- V_O–2F complex near the interface of a-La2O3 on a-SiO2, 1.8 angstroms inside the La2O3 (amorphous) from interface 1: HSE06 (remark: one site in one model; includes a wider rearrangement of the stack; not checked against measurements) binding energy (positive if bound) relative to 2 separate atoms of interstitial F 5.2 Å into the amorphous La2O3 (Fermi level at the CBM of amorphous La2O3) -0.65 eV